Calculated properties

B2GP-PLYP-D3(BJ)//ωB97X-D3(BJ) gives the gas-phase electron-impact dissociative ionization e + Ge(SiH3)4 → Ge(SiH3)3⁺ + SiH3 + 2e (remark: not checked against measurements) a thermodynamic threshold energy at 0 K of 10.03 eV.